Simulation summary

Compound, System, Functional, Remark, Segregation energy from substitutional solution in bulk copper (negative when the solute is bound) [eV]
Cr at the Σ3 (112)[1-10] symmetric tilt grain boundary in fcc Cu, "substituting for Cu 2.0 Å from the boundary plane, one solute atom per 0.63 nm²", r2SCAN, this method missed its lab check, 0.08